Simulation summary

## GaPtRh2 (P4/mmm)
LDA results
density of states within about 0.2 eV of the Fermi level: 0.879 states/eV per atom
mean Fermi velocity: 3.794 10⁵ m/s

## AlBAsSb (R3m), at 8 GPa
WC results
density of states within about 0.2 eV of the Fermi level: 0.304 states/eV per atom
mean Fermi velocity: 9.645 10⁵ m/s

## CoLaP (I4_1md), +1.6% biaxial strain in the (001) plane, other dimensions held
r²SCAN results
density of states within about 0.2 eV of the Fermi level: 1.039 states/eV per atom
energy relative to the unstrained cell: 7.637 meV/atom
mean in-plane stress, positive in tension: 3.865 GPa

## WSeTe (P-3m1)
LDA results
density of states within about 0.2 eV of the Fermi level: 0.428 states/eV per atom

## IrSrGe2 (R-3m), +1.5% biaxial strain in the (0001) plane
HSE12s results
density of states within about 0.2 eV of the Fermi level: 0.568 states/eV per atom
mean Fermi velocity: 4.449 10⁵ m/s
energy relative to the unstrained cell: 6.856 meV/atom
mean in-plane stress, positive in tension: 3.178 GPa

## TiHf2Se3Te3 (P3m1), at 1 GPa
N12-SX results
density of states within about 0.2 eV of the Fermi level: 0.160 states/eV per atom

## LiPd7 (Fm-3m), on the lattice of Pd7Ni
r²SCAN results
density of states within about 0.2 eV of the Fermi level: 1.419 states/eV per atom

## Ni2ZrSi2 (I4/mmm), -1.2% biaxial strain in the (001) plane
r²SCAN results
density of states within about 0.2 eV of the Fermi level: 0.588 states/eV per atom
energy relative to the unstrained cell: 3.117 meV/atom
mean in-plane stress, positive in tension: -3.025 GPa